Computed values

Sc4As3Se (#65), neutral missing arsenic atom (site 1 of 2), supercell size: 32 atoms, reference: pure elements / PET-MAD-S 1.6 (machine-learned potential) / formation energy: 4.02 eV
Pd5Ag4Zn (#123) / PBEsol / density of states within about 0.2 eV of the Fermi level: 0.396 states/eV per atom / shear modulus (Hill average): 47.35 GPa / Young's modulus (Hill average): 129.1 GPa / elastic constant C11: 214.8 GPa / elastic constant C12: 107.0 GPa / elastic constant C13: 147.2 GPa
HgHfTiAg (Cmm2) / r2SCAN / volume: 19.2 Å³/atom
Ta4CuGa (#124), niobium substitutional on tantalum, site fraction 1/16 / GAM / substitution energy: 0.03 eV
KBiSSe (R3m) / MGGAC / theoretical widest gap near the Fermi level: 2.046 eV / theoretical gap between filled and empty levels: 2.046 eV
CsFeGaF6 (#149), neutral missing fluorine atom, supercell size: 27 atoms / CAM-B3LYP / theoretical gap between filled and empty levels: 2.673 eV / net spin moment of the cell: 11 μB / largest spin moment on one atom: 3.536 μB
WRu2Ni (#123), neutral nickel antisite on the tungsten site, supercell size: 32 atoms, reference: pure elements / r²SCAN+rVV10 / formation energy: 1.25 eV
Nb3Al8 (C2/m), (100) surface, 4.6 Å film / vdW-DF2 (remark: doubtful: it includes the strain energy of another functional's geometry) / surface energy: 1.56 J/m2